Computed values

S1 Sb3 Sc4 (No. 65) by r2SCAN+SOC → average volume per atom 24 A^3/atom